Calculations on Sn5O8 in Pca21 (ion: O, by: vacancy, directions: 1) with r2SCAN+rVV10 (on a learned potential's structures, which DFT didn't relax again where its forces were small, with any size correction from that potential's own relaxations) (remark: here with no correction for the supercell's size) yield an Em(V_O) along the lowest-barrier path of 0.30 eV.